DFT results

When LaAgTeSe (space group P21/c) is calculated with r²SCAN + spin-orbit coupling, the SOC-induced valence-band spin splitting is 0.00 meV, the VB spin-splitting coefficient α is 0.00 eV Å, the spin splitting of the conduction band is 0.00 meV and the coefficient α of the linear-in-k spin splitting in the conduction band is 0.00 eV Å.
We ran r²SCAN on ScHf3Zr2 (space group #189) and found that its electronic density of states N(EF) with SO coupling is 0.60 per eV per atom and its cohesive energy including spin-orbit coupling is 5.55 eV per atom.
When Mg2Ni5ZnB2 (space group P4/mbm) is calculated with r²SCAN, the volume per atom is 10.8 Å3/atom.
We ran r²SCAN on YZn2Ge (space group #123) and found that its R at λ = 450 nm is 68 %, its R at λ = 550 nm is 68 %, its R at λ = 633 nm is 69 % and its R at λ = 650 nm is 69 %.
We ran r²SCAN on SrMgZn2Ga (space group #107) and found that its volume per atom is 22.2 Å3/atom.
When C18N2S2Br2F10 (space group #14) is calculated with r²SCAN+rVV10, the formation energy relative to the convex hull is 312 meV per atom, the E_coh per atom is 5.34 eV per atom and the calculated density is 2.36 g/cc.
We ran r²SCAN+rVV10 on CsLi2BaBr5 (space group #123) and found that its heat of formation is -2.08 eV per atom.
We ran r²SCAN+rVV10 on La5As4Se (space group #12) and found that its Bader partial charge averaged over La sites is 1.66 e, its Bader partial charge averaged over As sites is -1.72 e and its Bader partial charge averaged over Se sites is -1.39 e.
When AuPu(PO4)2 (space group #12) is calculated with r²SCAN, the computed bandgap is 0.00 eV.
When RhPd2Pt8 (space group C2/m) is calculated with r²SCAN, the bandgap calculated with spin–orbit coupling (SOC) is 0.00 eV.
When CaScPd6 (space group #123) is calculated with r²SCAN, the R at λ = 450 nm is 60 %, the R at λ = 550 nm is 55 %, the R at λ = 633 nm is 48 % and the R at λ = 650 nm is 49 %.
We ran r²SCAN on Li4Mg2HgGa (space group #115) and found that its unscreened intraband plasma energy is 6.05 eV, its smallest eigenvalue of the unscreened plasma frequency tensor is 5.61 eV, its lowest plasmon energy ħω_pl is 2.07 eV, its above-plasmon transparency window width is 0.00 eV, its −Re(ε)/Im(ε) at a wavelength of 633 nm is 1.4 and its αs (opaque sample) is 29 %.
We ran r²SCAN on Sc2Cu2Sn (space group P4/mbm) and found that its interband contribution to ε2 at 0.5 eV is 28, its interband contribution to ε2 at 0.75 eV is 34, its interband contribution to ε2 at 1 eV is 40, its interband contribution to ε2 at 1.25 eV is 32, its interband contribution to ε2 at 1.5 eV is 16 and its interband contribution to ε2 at 2 eV is 20.
We ran r²SCAN shifted to the HSE06 gap on Na2HAsO4 (space group #4) and found that its RI at 589 nm (along b) is 1.57, its refractive index for 589 nm light polarised at an angle of 31° to the a-axis is 1.57 and its n(589 nm) at 56° from c is 1.64.
We ran r²SCAN on TiNbMn2 (space group #123) and found that its orbital-resolved DOS at EF for Ti 3d (eV⁻¹ per Ti atom) is 0.28, its orbital-resolved DOS at EF for Nb 4d (eV⁻¹ per Nb atom) is 0.19 and its orbital-resolved DOS at EF for Mn 3d (eV⁻¹ per Mn atom) is 0.59.
We ran r²SCAN on BaMg9Pd3 (space group C2/m) and found that its C46 is 1.7 GPa.
When TlCdInBr4 (space group #11) is calculated with r²SCAN+rVV10, the Bader partial charge averaged over Tl sites is 0.69 e, the Bader partial charge averaged over Cd sites is 0.98 e, the Bader partial charge averaged over In sites is 0.77 e and the Bader partial charge averaged over Br sites is -0.61 e.
When Sr2AgGa5 (space group #63) is calculated with r²SCAN, the colour parameter L* is 80, the a* (CIELAB colour) is 0.00, the CIE b* is -1 and the C* value in CIELAB color space is 1.
We ran r²SCAN on SrMgAu (space group #129) and found that its electronic density of states N(EF) with SO coupling is 0.65 per eV per atom.
We ran r²SCAN+rVV10 on C10H4Br4N2 (space group #2) and found that its n-type DOS effective mass is 9.5 m₀, its effective conduction band density of states (300 K) is 7.3e+20 cm^-3, its ΔE to next CB is 0.00 eV, its mh is 3.4 m₀, its density-of-states mass md* for holes is 3.1 m₀ and its valence band effective density of states Nv at 300 K is 1.4e+20 cm^-3.
When Pt2Ag5Au4 (space group P2/m) is calculated with r²SCAN, the interband contribution to ε2 at 0.5 eV is 47, the interband contribution to ε2 at 0.75 eV is 37, the interband contribution to ε2 at 1 eV is 38, the interband contribution to ε2 at 1.25 eV is 28, the interband contribution to ε2 at 1.5 eV is 22 and the interband contribution to ε2 at 2 eV is 16.
When AgAsF6 (space group #148) is calculated with r²SCAN, the C15 is 7.0 GPa.
We ran r²SCAN on Sc2MgZn2 (space group #127) and found that its Bader partial charge averaged over Sc sites is 1.43 e, its Bader partial charge averaged over Mg sites is 1.18 e and its Bader partial charge averaged over Zn sites is -2.02 e.
When alpha-LiFe5O8 is calculated with r²SCAN+U, the average atomic basin volume of lithium from Bader analysis is 2.9 Å3, the average atomic basin volume of iron from Bader analysis is 8.2 Å3 and the average atomic basin volume of oxygen from Bader analysis is 12.7 Å3.
We ran r²SCAN on Sr2Pd4InSi3 (space group P-4m2) and found that its interband contribution to ε2 at 0.5 eV is 77, its interband contribution to ε2 at 0.75 eV is 49, its interband contribution to ε2 at 1 eV is 36, its interband contribution to ε2 at 1.25 eV is 23, its interband contribution to ε2 at 1.5 eV is 18 and its interband contribution to ε2 at 2 eV is 13.
We ran r²SCAN on Nb3Se3S (space group #176) and found that its interband ε2 averaged over 800–2500 nm is 11.
We ran r²SCAN on Mg5GaSn (space group P4/mmm) (remark: metallic, and in good metals electrons carry most of the heat) and found that its κe at 300 K (Wiedemann–Franz, PBEsol) is 43 W m⁻¹ K⁻¹, its B/G is 2.04, its P-wave velocity VP is 4.85 km s⁻¹, its transverse sound velocity is 2.64 km s⁻¹, its average speed of sound is 2.95 km s⁻¹, its ΘD is 313 K and its κph,min is 0.72 W m⁻¹ K⁻¹.
We ran r²SCAN on Ba3ZnGa4 (space group #59) and found that its orbital-resolved DOS at EF for Ba 5d (eV⁻¹ per Ba atom) is 0.44, its orbital-resolved DOS at EF for Zn 3d (eV⁻¹ per Zn atom) is 0.005, its orbital-resolved DOS at EF for Ga 4s (eV⁻¹ per Ga atom) is 0.027 and its orbital-resolved DOS at EF for Ga 4p (eV⁻¹ per Ga atom) is 0.31.
When CoNi8Cu2 (space group #12) is calculated with r²SCAN, the C44 is 135 GPa, the C55 is 62.5 GPa, the C66 is 131 GPa, the C15 is -32.9 GPa, the C25 is -0.6 GPa and the C35 is 30.6 GPa.
We ran r²SCAN+rVV10 on Rb2KInCl4 (space group #10) and found that its n-type DOS effective mass is 0.73 m₀, its effective conduction band density of states (300 K) is 1.6e+19 cm^-3, its ΔE to next CB is 0.78 eV, its mh is 4.4 m₀, its density-of-states mass md* for holes is 4.4 m₀ and its valence band effective density of states Nv at 300 K is 2.3e+20 cm^-3.
We ran r²SCAN on SrZnOS (space group Pnma) and found that its modulus of rigidity (G) is 32.6 GPa, its E-modulus is 84.0 GPa, its Poisson coefficient is 0.29, its calculated density is 4.28 g/cc, its bulk modulus (K) is 65.6 GPa and its universal anisotropy is 0.74.
When La6GaAl2 (space group #71) is calculated with r²SCAN, the 4p-projected electron count per Ga site in the occupied bands is 2.2, the normalized first moment of the occupied Ga 4p projected density of states about EF is -1.22 eV, the 3p-projected electron count per Al site in the occupied bands is 2.1 and the normalized first moment of the occupied Al 3p projected density of states about EF is -1.20 eV.